DFT results

Formula; Symmetry; Functional; Remark; Result
Fm-3m CaSe (100)/Amm2 La4O4Se3 (010) junction, fit 2; -; r²SCAN+rVV10 with HSE06 band edges; -; "hole barrier from CaSe into La4O4Se3 0.0881 eV; electron barrier from La4O4Se3 into CaSe 0.706 eV"
CuGePSe; R3m; DFT (r2SCAN); -; "mass density 5.02 g/cc; energy relative to the most stable decomposition products 24 meV per atom; atomization energy per atom 3.62 eV atom⁻¹; total DOS at the Fermi energy 0.12 per eV per atom"
F-43m InAs (110)/I-42d CuInSe2 (110) junction; -; r²SCAN+rVV10 with HSE06 band edges; -; "hole barrier from InAs into CuInSe2 0.312 eV; electron barrier from CuInSe2 into InAs -0.139 eV"
Sr (001) coating on LaOCl (001) (matlockite type); -; r²SCAN+rVV10 with HSE06 band edges; -; barrier height ΦBn 0.440 eV
Hf (0001) coating on HfO2 (−111) (baddeleyite structure); -; r²SCAN+rVV10; this method failed a lab check: a work of adhesion's change between two substrates; "work of separation 2.38 J/m2; work of adhesion (capped at twice the metal surface energy) 2.38 J/m2; equilibrium contact angle 84.3 °"
Fm-3m TiC (100) grown on I-42d AgAlSe2 (101); -; r²SCAN+rVV10; this method failed a lab check: work of separation; work of separation 0.874 J/m2
F-43m GaP (100) grown on R-3c LaAlO3 (01-12), fit 3; -; r²SCAN+rVV10; -; shortest distance across the interface 1.85 Å
monolayer MoTe2/Ti (0001) interface; -; r²SCAN+rVV10; -; "work of adhesion W_adh for rigid separation 1.69 J/m2; out-of-plane spacing between the 2D layer and the electrode 2.53 Å; contact work function 4.60 eV; vacuum level shift on adding the 2D layer -0.323 eV"
Fm-3m HfB12(110) on R-3c TeO3(01-12); -; r²SCAN+rVV10; -; "shortest distance across the interface 1.34 Å; interface dipole -2.60 eV"
Im-3m V (110) grown on C2/m As2Te3 (001); -; r²SCAN+rVV10; this method failed a lab check: work of separation; work of separation 3.00 J/m2
I-42d AgInSe2 (110) grown on Pnma LaYO3 (001), fit 2; -; r²SCAN+rVV10; -; "work of separation 1.08 J/m2; shortest distance across the interface 2.09 Å; interface dipole 0.949 eV"
Co3FeGe; Cmcm; DFT (r2SCAN); -; "mass density 8.85 g/cc; energy relative to the most stable decomposition products 37 meV per atom; atomization energy per atom 4.67 eV atom⁻¹; total DOS at the Fermi energy 0.52 per eV per atom"
P21/c Ca3WO6 (010)/Fd-3m Ge (110) junction, fit 3; -; r²SCAN+rVV10 with HSE06 band edges; -; "hole barrier from Ca3WO6 into Ge -4.23 eV; electron barrier from Ge into Ca3WO6 -0.284 eV"
Au (001) coating on BeO (10−10) (wurtzite type); -; r²SCAN+rVV10; this method failed a lab check: a work of adhesion's change between two substrates; "work of separation 0.640 J/m2; work of adhesion (capped at twice the metal surface energy) 0.637 J/m2; equilibrium contact angle 123 °"
monolayer GaS/HfN (100) interface; -; r²SCAN+rVV10 with HSE06 band edges; "the sheet didn't stay whole; this method failed a lab check: a barrier's change between two contacts, against spectra"; "barrier height ΦBn 0.501 eV; barrier height ΦBp 2.77 eV"
HfMn on amorphous HfO2; -; DFT (r2SCAN); a learned potential made the glass; "work function of the separated electrode 3.48 eV; work of adhesion Wad for rigid separation 3.63 J/m2"